Calculated properties

| formula | symmetry | case | method | result |
|---|---|---|---|---|
| Co<sub>5</sub>Al<sub>2</sub> | R-3m, rhombohedral | - | PBEsol+DMFT | largest persistent d-electron local moment in the paramagnet 1.426 μB; largest unscreened (instantaneous) d-shell local moment 1.789 μB; QP mass enhancement 3.337 |
| Ni<sub>2</sub>Ag<sub>3</sub> | R-3m, rhombohedral | same cell size and shape as Pt<sub>2</sub>Ag<sub>3</sub> | PBEsol+DMFT | largest persistent d-electron local moment in the paramagnet 0.633 μB; largest unscreened (instantaneous) d-shell local moment 1.030 μB; QP mass enhancement 4.635 |
| B2 RuGa | - | - | PBEsol+DMFT | largest persistent d-electron local moment in the paramagnet 0.156 μB; largest unscreened (instantaneous) d-shell local moment 1.468 μB; QP mass enhancement 1.231 |
| 1T-VTe<sub>2</sub> | - | under +6.75% shear between [1-100] and [11-20] | PBEsol+DMFT | largest persistent d-electron local moment in the paramagnet 1.173 μB; largest unscreened (instantaneous) d-shell local moment 2.174 μB; QP mass enhancement 2.216 |
| TiCo<sub>4</sub>Ga | F-43m, cubic | same cell size and shape as LuCo<sub>4</sub>Ga | PBEsol+DMFT | largest persistent d-electron local moment in the paramagnet 0.521 μB; largest unscreened (instantaneous) d-shell local moment 1.628 μB; QP mass enhancement 1.834 |
| 1T-NbTe2 | P-3m1 | - | PBEsol+DMFT | largest persistent d-electron local moment in the paramagnet 0.189 μB; largest unscreened (instantaneous) d-shell local moment 1.774 μB; QP mass enhancement 1.144 |
| TiGe | Pnma | on the lattice of ZrGe | PBEsol+DMFT | largest persistent d-electron local moment in the paramagnet 0.115 μB; largest unscreened (instantaneous) d-shell local moment 1.657 μB; QP mass enhancement 1.212 |
| TaNi<sub>5</sub> | Cmmm, orthorhombic | - | PBEsol+DMFT | largest persistent d-electron local moment in the paramagnet 0.101 μB; largest unscreened (instantaneous) d-shell local moment 1.030 μB; QP mass enhancement 1.420 |
| CoPt<sub>2</sub> | Immm, orthorhombic | - | PBEsol+DMFT | largest persistent d-electron local moment in the paramagnet 1.419 μB; largest unscreened (instantaneous) d-shell local moment 1.856 μB; QP mass enhancement 2.527 |
| MgHgMo<sub>2</sub>N<sub>4</sub> | P-3m1, trigonal | - | PBEsol+DMFT | largest persistent d-electron local moment in the paramagnet 0.084 μB; largest unscreened (instantaneous) d-shell local moment 1.671 μB; QP mass enhancement 1.056 |
| BNbO<sub>4</sub> | F-43m, cubic | ε<sub>biax</sub> = -1% in the (001) plane | PBEsol+DMFT | largest persistent d-electron local moment in the paramagnet 0.030 μB; largest unscreened (instantaneous) d-shell local moment 1.414 μB |
| HfTiNbN<sub>3</sub> | I4mm, tetragonal | pressurized to 4.5 GPa | PBEsol+DMFT | largest persistent d-electron local moment in the paramagnet 0.104 μB; largest unscreened (instantaneous) d-shell local moment 1.601 μB; QP mass enhancement 1.138 |